{"formula": "CrIrZn4", "sg": "C2/m", "xc": "hybrid DFT (HSE06)", "remark": "not the ground state", "near-Fermi-level density of states (DOS, window half-width ≈ 0.4 eV) [states/eV per atom]": 0.290, "maximum local spin moment [μB]": 3.880}
{"formula": "Pu2C3-type Y2C3", "xc": "LAK", "near-Fermi-level density of states (DOS, window half-width ≈ 0.4 eV) [states/eV per atom]": 0.323}